DFT results

According to MACE-MPA-0 (machine-learned potential), the Ca-Ni-Ga compound Ca4Ni4Ga (C2/m) has a frequency of the lowest Γ-point optical mode (negative values denote imaginary frequencies) of 84.50 cm⁻¹.
At the GFN1-xTB (tight binding) level, Ir7Sn (Fm-3m) shows a frequency of the lowest Γ-point optical mode (negative values denote imaginary frequencies) of 83.79 cm⁻¹.
At the DFT-PBEsol level, Ac2CrAlO6 (P4/mmm) (remark: not the ground state) shows a frequency of the lowest Γ-point optical mode (negative values denote imaginary frequencies) of 73.19 cm⁻¹.
At the SevenNet-l3i5+D3(BJ) (machine-learned potential) level, COSe (R3m) (+4.5% biaxial strain in the (10-10) plane) shows a frequency of the lowest Γ-point optical mode (negative values denote imaginary frequencies) of 40.23 cm⁻¹.
According to MACE-MPA-0 (machine-learned potential), the silver cadmium gallium telluride AgCd2GaTe4 (I-42m) has a frequency of the lowest Γ-point optical mode (negative values denote imaginary frequencies) of 33.68 cm⁻¹.
At the DFT-PBEsol level, SnPtO4 (I41md) shows a frequency of the lowest Γ-point optical mode (negative values denote imaginary frequencies) of -54.42 cm⁻¹.
According to EAM (force field), Fe5PtPdNi3 (Amm2) has a frequency of the lowest Γ-point optical mode (negative values denote imaginary frequencies) of 88.55 cm⁻¹.
According to DFT-PBEsol, MgSSeZn (R3m) ((10-10) biaxial strain, ε∥ = +2%, ε⊥ = 0) has a frequency of the lowest Γ-point optical mode (negative values denote imaginary frequencies) of 71.18 cm⁻¹.
According to PET-OMat-S (machine-learned potential), the Mo-Hg compound Mo3Hg (Pm-3n) has a frequency of the lowest Γ-point optical mode (negative values denote imaginary frequencies) of 60.92 cm⁻¹.
According to DFT-PBEsol, the Mg-Sc-Co compound Mg2Sc2Co (I4/mmm) has a frequency of the lowest Γ-point optical mode (negative values denote imaginary frequencies) of 113.4 cm⁻¹.
At the MACE-MPA-0 (machine-learned potential) level, the Sc-Mn-Pd compound Sc3Mn2Pd (P4/mmm) shows a frequency of the lowest Γ-point optical mode (negative values denote imaginary frequencies) of 86.50 cm⁻¹.
At the PET-OMat-S+D3(BJ) (machine-learned potential) level, the mercury fluoride HgF (I4/mmm) (at 0.5 GPa) shows a frequency of the lowest Γ-point optical mode (negative values denote imaginary frequencies) of 40.83 cm⁻¹.
According to MACE-MPA-0 (machine-learned potential), the indium aluminum antimonide InAl2Sb3 (Imm2) (applied [010]–[100] shear of +2.25%) has a frequency of the lowest Γ-point optical mode (negative values denote imaginary frequencies) of 51.88 cm⁻¹.
According to PET-OMat-S (machine-learned potential), the Co-Pd compound Co3Pd5 (P4/mmm) has a frequency of the lowest Γ-point optical mode (negative values denote imaginary frequencies) of 61.55 cm⁻¹.
At the DFT-PBEsol level, SrTe3 (P-421m) shows a frequency of the lowest Γ-point optical mode (negative values denote imaginary frequencies) of 25.72 cm⁻¹.
At the DFT-HSE06 level, Ag2MgO2Se2Sr2 (I4/mmm) shows a frequency of the lowest Γ-point optical mode (negative values denote imaginary frequencies) of 49.85 cm⁻¹.